{"formula": "single ZrSe₂ sheet on a polar monolayer Al₂Se₃ substrate of the α-In₂Se₃ structure type", "case": "1×1/1×1 stacking, polar layer strained to match, polarization pointing toward ZrSe₂ on its tetrahedral side", "xc": "rev-vdW-DF2 with spin-orbit coupling", "remark": "not checked against measurements; rough, as the gap is nearly or fully closed; a negative gap means that bands overlap", "calculated E_g [eV]": -0.03}
{"formula": "wurtzite AlN with Mg on 25% of the cation sites and Ge on 25% of the cation sites", "case": "stress-free, one quasi-random Al24Mg12Ge12N48 cell, uniform polarization reversal through the layered hexagonal structure", "xc": "HSE06 on r²SCAN+rVV10 geometries", "calculated E_g (at the transition state) [eV]": 2.27}
{"formula": "AlN, layered hexagonal, buckling suppressed by constraint, cation-site dopants Sr (8.33%) and Hf (8.33%)", "case": "no applied stress, one SQS realization with cell contents Al₄₀Sr₄Hf₄N₄₈", "xc": "HSE06 on r²SCAN+rVV10 geometries", "remark": "this method missed its lab check", "calculated E_g (counting any defect levels) [eV]": 3.35}
{"formula": "a CuInP2S6-type monolayer of CuAlP2Se6", "case": "relaxed from a polar start, dipole pointing up", "xc": "HSE06 on r²SCAN+rVV10 geometries", "remark": "not checked against measurements; another form is lower than the polar one", "calculated E_g [eV]": 2.41}
{"formula": "layered hexagonal (held flat) ZnO with Y on 4.17% of the cation sites and compensating vacancies on 2.08% of the cation sites", "case": "stress-free, one quasi-random Zn45Y2O48 cell", "xc": "DFT-LDA", "remark": "the same calculation in HSE06 missed its lab check", "calculated E_g (counting any defect levels) [eV]": 1.08}
{"formula": "O-doped wurtzite Al₀.₇₅Sc₀.₂₅N with O on 6.25% of anion sites and charge-compensating vacancies on 2.08% of cation sites", "case": "(0001) film, -3% biaxial strain, one Al₃₅Sc₁₂N₄₅O₃ SQS, lowest-barrier unconstrained switching path found, 48 f.u.", "xc": "HSE06 on r²SCAN+rVV10 geometries", "calculated E_g (at the transition state) [eV]": 4.50}
{"formula": "aluminum-doped tetragonal ZrO₂ (space group P42/nmc) with Al on 12.5% of its cation sites and compensating vacancies on 3.12% of its O sites", "case": "lattice-matched to the polar phase's (001) plane under -2% biaxial strain, own minimum-energy orientation, cation disorder from a single Zr₂₈Al₄O₆₂ SQS", "xc": "HSE06 on r²SCAN+rVV10 geometries", "remark": "not checked against measurements; the tetragonal cell is distorted, and is tetragonal only on average", "calculated E_g (counting any defect levels) [eV]": 5.29}
{"formula": "AbbA BccB-stacked parallel GaSe bilayer", "case": "layers pressed together at 2 GPa, registry given from bottom to top, anions as capital letters", "xc": "HSE06 on r²SCAN+rVV10 geometries", "remark": "not checked against measurements", "calculated E_g [eV]": 2.30}
{"formula": "bilayer of H-WSTe (S-W-Te from the bottom) on H-WSTe (Te-W-S from the bottom) in AbA BaB stacking", "case": "site order: bottom to top, uppercase = anion", "xc": "HSE06 on r²SCAN+rVV10 geometries", "remark": "not checked against measurements", "calculated E_g [eV]": 1.04}
{"formula": "a bilayer of GaSe-type Ga2SSe (S-Ga-Ga-Se from the bottom) on HfS2 in AbC AccA stacking", "case": "sites lettered from the bottom, anions in capitals, strained to a common lattice", "xc": "HSE06 on r²SCAN+rVV10 geometries", "remark": "not checked against measurements", "calculated E_g [eV]": 1.66}
{"formula": "anatase-type TiO₂ with Ti-site co-doping by 1 La and 1 V per 16 formula units", "case": "most stable of the configurations tested, unstressed, P1 space group", "xc": "HSE06 on r²SCAN+rVV10 geometries", "remark": "not checked against measurements", "calculated E_g [eV]": 3.45}
{"formula": "(Be, Ti)-codoped w-GaN with Be on 4.17% and Ti on 4.17% of cation sites", "case": "σ = 0, Ga₄₄Be₂Ti₂N₄₈ SQS (one configuration), homogeneous P reversal, wurtzite → h-BN-like → inverted wurtzite", "xc": "HSE06 on r²SCAN+rVV10 geometries", "calculated E_g (at the transition state) [eV]": 2.85}
{"formula": "ZnS in the flat-layer P6_3/mmc-type hexagonal structure (planarity imposed), 4.17% of cation sites occupied by Mg", "case": "no applied stress, one SQS realization with cell contents Zn₄₆Mg₂S₄₈", "xc": "r2SCAN meta-GGA", "remark": "the same calculation in HSE06 missed its lab check", "calculated E_g (counting any defect levels) [eV]": 2.10}
{"formula": "(Mg, Ti)-codoped w-AlN with Mg on 8.33% and Ti on 8.33% of cation sites", "case": "(0001) film, -2% biaxial strain, one Al₄₀Mg₄Ti₄N₄₈ SQS, lowest-barrier unconstrained switching path found, 48 f.u.", "xc": "HSE06 on r²SCAN+rVV10 geometries", "calculated E_g (at the transition state) [eV]": 3.19}
{"formula": "perovskite SrTiO3 with 1 Bi for Sr and 1 Sc for Ti in 8 formula units", "case": "one quasi-random cell, stress-free, space group R3", "xc": "HSE06 on r²SCAN+rVV10 geometries", "remark": "not checked against measurements", "calculated E_g [eV]": 3.93}
{"formula": "polar orthorhombic (Pca21) HfO2 with Sr on 6.25% of the cation sites and compensating vacancies on 3.12% of the O sites", "case": "clamped to the polar phase's (111) plane at -2% biaxial strain, in its own lowest orientation, one quasi-random Hf30Sr2O62 cell", "xc": "r²SCAN+rVV10", "remark": "not checked against measurements", "calculated E_g (counting any defect levels) [eV]": 4.30}
{"formula": "AlN, layered hexagonal, buckling suppressed by constraint, cation-site dopants Ca (8.33%) and Zr (8.33%)", "case": "epitaxial constraint: wurtzite-phase (0001), biaxial strain +2%, single quasirandom configuration, Al₄₀Ca₄Zr₄N₄₈", "xc": "r2SCAN meta-GGA", "remark": "the same calculation in HSE06 missed its lab check", "calculated E_g (counting any defect levels) [eV]": 1.92}
{"formula": "wurtzite AlN with Zn on 25% of the cation sites and Ge on 25% of the cation sites", "case": "stress-free, one quasi-random Al24Zn12Ge12N48 cell, lowest unconstrained path found for polarization reversal in 48 formula units", "xc": "HSE06 on r²SCAN+rVV10 geometries", "calculated E_g (at the transition state) [eV]": 2.69}
{"formula": "α-In₂Se₃-prototype monolayer AlGaSSe₂ (top to bottom Se-Ga-S-Al-Se)", "case": "relaxed from a polar start, tetrahedral metal below and octahedral metal above", "xc": "HSE06 on r²SCAN+rVV10 geometries", "remark": "not checked against measurements; the polar form has no barrier to reversal; another form is lower than the polar one", "calculated E_g [eV]": 2.17}
{"formula": "wurtzite GaN with Sr on 12.5% of the cation sites and Ge on 12.5% of the cation sites", "case": "stress-free, one quasi-random Ga36Sr6Ge6N48 cell, uniform polarization reversal through the layered hexagonal structure", "xc": "HSE06 on r²SCAN+rVV10 geometries", "calculated E_g (at the transition state) [eV]": 1.93}
{"formula": "GaN, layered hexagonal, buckling suppressed by constraint, cation-site dopants Ca (8.33%) and Ti (8.33%)", "case": "epitaxial constraint: wurtzite-phase (0001), biaxial strain -2%, single quasirandom configuration, Ga₄₀Ca₄Ti₄N₄₈", "xc": "r2SCAN meta-GGA", "remark": "the same calculation in HSE06 missed its lab check", "calculated E_g (counting any defect levels) [eV]": 2.02}
{"formula": "bilayer of GaSe-type GaInSe2 (Se-Ga-In-Se from the bottom) on SnSe2 in AbC AbbA stacking", "case": "stacking order: bottom → top, anions: uppercase, in-plane lattices: strained to match", "xc": "HSE06 on r²SCAN+rVV10 geometries", "remark": "not checked against measurements", "calculated E_g [eV]": 1.12}
{"formula": "ZnO in the NaCl (B1) structure containing 4.17% lithium and 4.17% scandium on the metal sites", "case": "no applied stress, one SQS realization with cell contents Zn₄₄Li₂Sc₂O₄₈", "xc": "r²SCAN+rVV10", "remark": "the same calculation in HSE06 missed its lab check", "calculated E_g (counting any defect levels) [eV]": 1.83}
{"formula": "bilayer of H-WSeTe (Se-W-Te from the bottom) in AbA BaB stacking", "case": "site order: bottom to top, uppercase = anion", "xc": "HSE06 on r²SCAN+rVV10 geometries", "remark": "not checked against measurements", "calculated E_g [eV]": 1.11}
{"formula": "layered hexagonal (held flat) Zn0.67Mg0.33O with Sc on 8.33% of the cation sites and compensating vacancies on 4.17% of the cation sites", "case": "stress-free, one quasi-random Zn26Mg16Sc4O48 cell", "xc": "HSE06 on r²SCAN+rVV10 geometries", "remark": "this method missed its lab check", "calculated E_g (counting any defect levels) [eV]": 3.48}
{"formula": "polar orthorhombic (Pca2_1) ZrO₂, Sr on 3.12% of cation sites, compensating O vacancies on 1.56% of O sites, uncompensated O vacancies on 3.12% of O sites", "case": "no applied stress, one SQS realization with cell contents Zr₃₁SrO₆₁", "xc": "HSE06 hybrid DFT", "remark": "not checked against measurements", "calculated E_g (counting any defect levels) [eV]": 2.17}
{"formula": "a bilayer of HfSSe (Se-Hf-S from the bottom) on HfSSe (S-Hf-Se from the bottom) in AbC BcA stacking", "case": "sites lettered from the bottom, anions in capitals", "xc": "HSE06 on r²SCAN+rVV10 geometries", "remark": "not checked against measurements", "calculated E_g [eV]": 1.43}
{"formula": "non-polar orthorhombic (Pbcn) HfO2 with S on 3.12% of the anion sites", "case": "relaxed lattice, Hf₃₂O₆₂S₂ simulation cell", "xc": "HSE06 on r²SCAN+rVV10 geometries", "remark": "not checked against measurements", "calculated E_g (counting any defect levels) [eV]": 4.78}
{"formula": "5-layer stack of InSe in AbbA BccB CaaC BccB CaaC stacking", "case": "site order: bottom to top, uppercase = anion", "xc": "HSE06 on r²SCAN+rVV10 geometries", "remark": "not checked against measurements", "calculated E_g [eV]": 1.43}
{"formula": "co-substituted layered hexagonal Al₀.₇₅Sc₀.₂₅N (no buckling allowed) with Ca at a cation fraction of 2.08% and O at an anion fraction of 2.08%", "case": "no applied stress, one SQS realization with cell contents Al₃₅Sc₁₂CaN₄₇O", "xc": "DFT-LDA", "remark": "the same calculation in HSE06 missed its lab check", "calculated E_g (counting any defect levels) [eV]": 1.73}
{"formula": "wz-AlN:Y (16.7 at.% of cations) with Y in unbroken [0001] columns", "case": "relaxed lattice, Al₄₀Y₈N₄₈ simulation cell", "xc": "HSE06 on r²SCAN+rVV10 geometries", "remark": "this method missed its lab check", "calculated E_g (counting any defect levels) [eV]": 4.53}
{"formula": "(Mg, Hf)-codoped w-AlN with Mg on 8.33% and Hf on 8.33% of cation sites", "case": "(0001) film, +3% biaxial strain, one Al₄₀Mg₄Hf₄N₄₈ SQS, lowest-barrier unconstrained switching path found, 48 f.u.", "xc": "HSE06 on r²SCAN+rVV10 geometries", "calculated E_g (at the transition state) [eV]": 3.61}